Calculated properties

We ran optPBE-vdW on CrW$_{2}$Ta [Imm2, orthorhombic] and found that its ΔE$_{f}$ is 0.01 eV atom⁻¹. When NiRuMo$_{2}$ [P4/mmm, tetragonal] is calculated with r2SCAN, the ΔE$_{f}$ is 0.00 eV atom⁻¹. When stannic oxide [Pnma, orthorhombic] is calculated with r2SCAN+D3(BJ)-ATM, the ΔE$_{f}$ is -1.75 eV atom⁻¹. Experiment gives SnO2 (tetragonal, P42/mnm) a formation enthalpy of -580.7 kJ/mol (298 K). When GaZr$_{4}$C$_{2}$S [P$\bar{6}$m2, hexagonal] is calculated with r2SCAN, the ΔE$_{f}$ is -1.23 eV atom⁻¹. When Bi$_{2}$Zr$_{3}$ [R$\bar{3}$m, rhombohedral] is calculated with LDA, the ΔE$_{f}$ is -0.33 eV atom⁻¹. We ran HSE06 on Al$_{2}$In$_{3}$P$_{2}$As$_{3}$ [R3m, rhombohedral] and found that its ΔE$_{f}$ is -0.44 eV atom⁻¹. We ran BEEF-vdW on ordered AlP$_{0.25}$As$_{0.75}$ [P3m1, trigonal] and found that its ΔE$_{f}$ is -0.51 eV atom⁻¹. When SnAu$_{2}$Mg [P4/mmm, tetragonal] is calculated with BEEF-vdW, the ΔE$_{f}$ is -0.27 eV atom⁻¹. We ran HSE06 on Sn$_{2}$Na$_{5}$ [R$\bar{3}$m, rhombohedral] and found that its ΔE$_{f}$ is -0.19 eV atom⁻¹. We ran LDA on ZnLiRbSe$_{2}$ [I$\bar{4}$m2, tetragonal] and found that its ΔE$_{f}$ is -1.10 eV atom⁻¹. We ran PBEsol on Bi$_{2}$K$_{2}$O$_{2}$SSe [P4mm, tetragonal] (remark: doubtful: it includes the strain energy of another functional's geometry) and found that its ΔE$_{f}$ is -0.82 eV atom⁻¹. We ran r2SCAN+rVV10 on KTlO2 [R3m] (remark: doubtful: it includes the strain energy of another functional's geometry) and found that its ΔE$_{f}$ is -1.24 eV atom⁻¹. We ran r2SCAN on Cu$_{2}$RuW [Ama2, orthorhombic] and found that its ΔE$_{f}$ is 0.23 eV atom⁻¹. We ran LAK on Sn$_{2}$ZnMgP$_{3}$Sb [P1, triclinic] (remark: doubtful: it includes the strain energy of another functional's geometry) and found that its ΔE$_{f}$ is -0.27 eV atom⁻¹. When Al$_{3}$InAsSb$_{3}$ [Amm2, orthorhombic] is calculated with PET-OMat-S (machine-learned potential), the ΔE$_{f}$ is -0.19 eV atom⁻¹. When Mg$_{2}$Hg$_{2}$STe$_{2}$Se [Amm2, orthorhombic] is calculated with HSE06, the ΔE$_{f}$ is -0.74 eV atom⁻¹. We ran PBEsol on RhKSe$_{2}$ [R$\bar{3}$m, rhombohedral] and found that its ΔE$_{f}$ is -0.73 eV atom⁻¹. When Ga$_{2}$RbCsO$_{4}$ [I$\bar{4}$, tetragonal] is calculated with LDA, the ΔE$_{f}$ is -2.02 eV atom⁻¹. When CdAu$_{2}$SiSe$_{2}$STe [Cm, monoclinic] is calculated with LDA (remark: doubtful: it relaxed to a cell whose proportions differ from the given one's by over 8%), the ΔE$_{f}$ is -0.14 eV atom⁻¹. When AgKCsSb [P2$_{1}$/m, monoclinic] is calculated with vdW-DF-cx, the ΔE$_{f}$ is -0.48 eV atom⁻¹. We ran PBEsol on Ga$_{4}$C$_{2}$SSe [I$\bar{4}$, tetragonal] (remark: doubtful: two programs disagree under PBEsol) and found that its ΔE$_{f}$ is -0.13 eV atom⁻¹. We ran MACE-MPA-0 (machine-learned potential) on ordered Cd$_{0.4}$Zn$_{0.6}$O [R3m, rhombohedral] and found that its ΔE$_{f}$ is -1.36 eV atom⁻¹. When Zn$_{2}$CdRbCsO$_{4}$ [Cm, monoclinic] is calculated with TPSS (remark: doubtful: it includes the strain energy of another functional's geometry), the ΔE$_{f}$ is -1.26 eV atom⁻¹. We ran vdW-DF2 on AlTiRu [I4mm, tetragonal] (remark: doubtful: it includes the strain energy of another functional's geometry) and found that its ΔE$_{f}$ is -0.56 eV atom⁻¹.